First-principles data

We ran HSE06 on SrNb2O4 in Pbcm and found that its calculated band gap is 1.86 eV.
We ran HSE06 on TiSiTe4 in Cmc21 and found that its calculated band gap is 0.87 eV.